DFT results

GaAlP2 (P3m1), P3m1 order with 38% unlike pairs by PBE -> average volume per atom 20.9 A^3/atom
orthorhombic Al4P3As (Amm2), (001)-plane biaxial strain: -3.6%, cell clamped out of plane by LDA -> minimum optical phonon frequency ω_min at the Γ point (imaginary modes negative) 62.37 cm-1